DFT results

DFT (PBEsol) gives a neutral Fe vacancy (site 3 of 6) in Fe14GaMn [Cmmm] (32-atom host supercell, chemical potentials taken from the elemental phases) a formation enthalpy of 1.59 eV. r2SCAN+rVV10 predicts that Ta substituting for Zr (17-fold site) in CoSb3Zr5 [P63/mcm] (1/20 substitution) has a N(E) within ~0.4 eV of EF of 0.621 states/eV per atom.